| Compound | Symmetry | Case | Functional | Remark | Result |
|---|---|---|---|---|---|
| rhombohedral Mg2AsI | R3m, No. 160 | - | vdW-DF | - | elastic modulus C13 9.50 GPa; elastic modulus C33 29.08 GPa; elastic modulus C44 2.98 GPa; Hill-averaged Poisson ratio 0.351; polycrystalline P-wave velocity 3.302 km s⁻¹; aggregate shear-wave velocity V_S 1.584 km s⁻¹ |
| hexagonal DyMn3CoB (dysprosium manganese cobalt boride) | P6/mmm, No. 191 | - | DFT (PBE) | - | cell parameter a 5.096 Å; c lattice constant 7.025 Å |
| cubic intermetallic WAl2 | Fm-3m, No. 225 | - | r2SCAN meta-GGA | - | density of states within about 0.2 eV of the Fermi energy 1.007 states/eV per atom; ⟨v_F⟩ 4.197 10⁵ m/s |
| monoclinic AgBeN (silver beryllium nitride) | P21/c, No. 14 | - | DFT (PBEsol) | - | avg. NN distance at the Ag site (11 neighbors) 2.698 Å |
| trigonal In2GaP3 (indium gallium phosphide) | P3m1, No. 156 | +1.5% (0001) biaxial strain | GFN1-xTB (tight binding) | - | average volume per atom 25.4 Å3/atom |
| monoclinic Ge5Si7 | Cm, No. 8 | - | PET-MAD-S 1.6 (machine-learned potential) | without LO-TO splitting | ω_max(Γ) 482 cm-1 |
| KScNb2O6 | I-42m | - | DFT (PBEsol) | - | density of states within about 0.2 eV of the Fermi energy 0.601 states/eV per atom |
| Ru3Sb | Pm-3m | - | DFT (PBEsol) | doubtful | ⟨v_F⟩ 2.329 10⁵ m/s |
| orthorhombic intermetallic MnRuPt2Ni4 | Pmm2, No. 25 | - | PET-OMat-S (machine-learned potential) | - | G_H 84.17 GPa; VRH-averaged elastic modulus E 218.0 GPa; Hill-averaged Poisson ratio 0.295; polycrystalline P-wave velocity 4.788 km s⁻¹; aggregate shear-wave velocity V_S 2.581 km s⁻¹; Debye temperature Θ_D from the average sound velocity 366.4 K |
| ZrSnTe4 | P-3m1 | - | rVV10 | - | density of states within about 0.2 eV of the Fermi energy 0.404 states/eV per atom |
| MoSSe | - | sheet, -3% biaxial strain in its plane | HSE06@PBE | - | calculated bandgap energy 2.08 eV |
| tetragonal NaAlTe2 (sodium aluminum telluride) | I4/mcm, No. 140 | - | HSE06@PBE | - | calculated bandgap energy 1.90 eV |
| tetragonal Hf3SnO8 (hafnium tin oxide) | P-4m2, No. 115 | - | SevenNet-0 (machine-learned potential) | - | E_f -3.03 eV atom⁻¹ |
| orthorhombic Si3GeSn2 | Imm2, No. 44 | uniaxially strained by +1.6% along [001], zero transverse strain | DFT (PBEsol) | - | calculated bandgap energy 0.00 eV |
| monoclinic Mg2CdIn2SiO8 | Cm, No. 8 | +1.6% (001) biaxial strain | DFT-LDA | - | calculated bandgap energy 1.41 eV |
| monoclinic intermetallic Ru4PtCu4Al3 | Cm, No. 8 | biaxially strained by +2% in the (001) plane, cell otherwise fixed | MACE-MPA-0 (machine-learned potential) | - | strain energy 12.45 meV atom⁻¹; direction-averaged in-plane stress σ_ip (positive for tension) 6.929 GPa |